At the hybrid DFT (HSE06) level, hexagonal CSe₂ in P6₃/mmc (under 4 GPa) (remark: doubtful: it includes the strain energy of another functional's geometry) shows an enthalpy relative to the P42/mnm structure of 813.7 meV/atom.